First-principles data

When neutral interstitial Cu in GaAlAs2 (C222) (24-atom supercell, referenced to the pure elements) is calculated with r2SCAN+D3(BJ) (remark: doubtful: it includes the strain energy of another functional's geometry), the defect formation energy is 1.93 eV.
We ran PBEsol on the (1 1 0) surface plane of Li2SiO3 (Cmc21) (film 14.0 angstroms in thickness) and found that its surface energy is 0.98 J/m².
When La2FeAlO6 (R-3) is calculated with PW91, the largest spin moment on one atom is 3.883 μB.
We ran TPSS on the (11-20) surface plane of Ga2AlAs2Sb (P3m1) (film 10.3 angstroms in thickness) and found that its electron affinity is 4.19 eV.
We ran RPBE on the (0001) surface plane of C40 NbSi2 (film 13.2 angstroms in thickness) and found that its calculated band gap is 0.00 eV. As measured, bulk NbSi2 (P6222) has a band gap of 0 eV (a metal, no gap).
When a neutral Ge-on-Se antisite (site 4 of 4) in a sheet of GeSb2Se4 (28-atom supercell) is calculated with vdW-DF2 (remark: doubtful), the work function is 5.19 eV.
We ran PBEsol on a (110)-oriented slab of TaNb3 (about 12 Å thick, with tungsten in place of the outermost niobium) and found that its work function is 4.77 eV.
We ran PBE on an isolated sheet of B2CS and found that its highest zone-centre vibration of the computed cell is 995.2 cm⁻¹.
We ran PBEsol on InAl2GaAs2Sb2 (Pm) and found that its mean distance from Ga to its 4 nearest neighbours is 2.596 Å and its mean distance from Al to its 4 nearest neighbours is 2.559 Å.
We ran r²SCAN on PtSn4 (Ccce) (remark: doubtful) and found that its density of states within about 0.4 eV of the Fermi level is 0.352 states/eV per atom.
When antifluorite Mg2Sn (Fm-3m) is calculated with PET-OMAD-S (machine-learned potential), the energy of formation is -0.22 eV per atom. When it is measured, the formation enthalpy is -76.57 kJ/mol.
We ran r2SCAN+D3(BJ) on Bi on the Te site (site 1 of 4) in ZrGeTe4 (Cmc21) (1-in-24 replacement) and found that its lattice constant a is 3.976 Å, its lattice constant b is 16.24 Å, its lattice constant c is 11.08 Å, its mean distance from the doped site to its 3 nearest neighbours is 3.020 Å and its change in volume per atom is -0.538 %.
We ran r²SCAN on S on the N site in a sheet of BN (1-in-16 replacement) and found that its lattice constant a is 2.503 Å, its height between the outermost atoms is 1.527 Å, its mean distance from the doped site to its 3 nearest neighbours is 1.905 Å and its change in area per atom is 0.193 %.
We ran PBEsol on O substituting for Br in K4Br3Cl (Im-3m) (1 in 12) (remark: doubtful) and found that its largest spin moment on one atom is 0.948 μB.
When a neutral vacancy on the O sublattice in Sb2OTe2 (C2/m) (30-atom supercell, referenced to the pure elements) is calculated with MACE-MPA-0+D3(BJ) (machine-learned potential), the defect formation energy is 3.02 eV.
We ran BLYP on the (11-20) surface plane of B4N2AsP (R3m) (film 4.5 angstroms in thickness) (remark: doubtful) and found that its work function is 4.90 eV.
When Zn on the Al site (site 2 of 4) in AgAl (Pm) (1-in-16 replacement) is calculated with r²SCAN, the density of states within about 0.4 eV of the Fermi level is 0.281 states/eV per atom.
We ran PBEsol on ZrTi4N5 (C2/m) and found that its density of states within about 0.2 eV of the Fermi level is 0.405 states/eV per atom.
When a neutral Te vacancy (site 2 of 2) in Mg5Se2Te3 (C2/m) (40-atom cell) is calculated with r²SCAN, the mean outward shift of the defect site's first shell of neighbours is -0.008 Å and the largest shift of a host atom is 0.136 Å.
We ran PBEsol on a neutral vacancy on the O sublattice (site 2 of 3) in orthorhombic tridymite (SiO2) (C2221) (36-atom supercell, O-rich conditions) (remark: doubtful) and found that its defect formation energy is 4.96 eV.
We ran PBE+D3 on the (1 1 0) surface plane of KRbAu2 (Fm-3m) (film 8.7 angstroms in thickness) and found that its electron affinity is 2.70 eV.
When Na3Cl2I (P-3m1) is calculated with PBE, the elastic Debye temperature is 226.4 K.
When SnPbSi6 (R3m) is calculated with MACE-MPA-0 (machine-learned potential), the volume is 24.3 Å³ per atom.
When the (100) surface of Ge5Si (I-4m2) (6.1 Å film, hydrogen-capped) is calculated with PBE, the electron affinity is 3.39 eV.